When In2GeCl6 (P-3m1, trigonal) is calculated with r2SCAN+rVV10, the hole mass (harmonic mean over directions) is 1.003 m_e.
We ran HSE06+D3(BJ) on SbAs7O12 (P1, triclinic) (remark: doubtful) and found that its hole mass (harmonic mean over directions) is 1.880 m_e.
When V4W5 (C2/m, monoclinic) is calculated with DFT-PBEsol, the calculated band gap is 0.00 eV.
When NiTa2O6 (Cmmm) is calculated with MACE-MPA-0 (machine-learned potential) (remark: not the ground state), the elastic Debye temperature is 477.2 K.
We ran DFT (r2SCAN) on Cs3K2AuAs2 (R-3m, rhombohedral) (remark: doubtful) and found that its hole mass (harmonic mean over directions) is 1.080 m_e.
When VSCl (C2/m, monoclinic) is calculated with r2SCAN+D3(BJ), the lattice constant a is 11.87 Å, the lattice constant b is 3.242 Å, the lattice constant c is 5.713 Å, the density is 3.603 g/cm³, the mean distance to the nearest neighbour is 2.335 Å and the β of the conventional cell is 96.57 °.
We ran hybrid DFT (HSE06) on CoNi2InSb (P-6m2, hexagonal) (remark: doubtful: it includes the strain energy of another functional's geometry) and found that its energy of formation is 0.02 eV per atom.
When Sb3Te4 (P63/m, hexagonal) is calculated with DFT (LDA) (remark: doubtful: it relaxed to a cell whose proportions differ from the given one's by over 8%), the energy of formation is 0.06 eV per atom.
When perovskite-type Mn4C (+2.4% [001] uniaxial strain) is calculated with DFT (LDA) (remark: doubtful: the run may have ended in a false, metastable or unconverged electronic or spin state), the density of states within about 0.2 eV of the Fermi level is 1.132 states/eV per atom, the spin polarisation near the Fermi level is 0.54 % and the largest spin moment on one atom is 0.985 μB.
We ran DFT (r2SCAN) on Ni2In3 (P-3m1, trigonal) (+1.2% [0001] uniaxial strain) (remark: doubtful) and found that its energy relative to the unstrained cell is 1.247 meV/atom.
We ran N12 on Sc5Co4Pd (P4/mmm, tetragonal) (biaxially strained by -1% in the (001) plane) and found that its volume is 15.0 Å³ per atom.
We ran DFT-PBEsol on Cs2HfF4I2 (I4/mmm) and found that its volume is 32.9 Å³ per atom.
When Mg12Zn2In3Ga (P-6, hexagonal) (biaxially strained by +3% in the (10-10) plane) is calculated with AM05, the density of states within about 0.4 eV of the Fermi level is 0.405 states/eV per atom.
We ran PBEsol+D3 on MgLa2SiS6 (R-3, rhombohedral) and found that its volume is 20.2 Å³ per atom.
When D019 WIr3 (P63/mmc) (+1.6% biaxial strain in the (11-20) plane, other dimensions held) is calculated with MACE-MPA-0 (machine-learned potential), the energy relative to the unstrained cell is 22.31 meV/atom and the mean in-plane stress, positive in tension is 14.47 GPa.
When CoCu2Ni2 (I4mm, tetragonal) is calculated with PET-OMat-S (machine-learned potential), the shear modulus (Hill average) is 73.52 GPa, the Young's modulus (Hill average) is 193.7 GPa, the elastic constant C11 is 302.2 GPa, the elastic constant C12 is 82.32 GPa, the elastic constant C13 is 148.4 GPa and the elastic constant C33 is 226.7 GPa.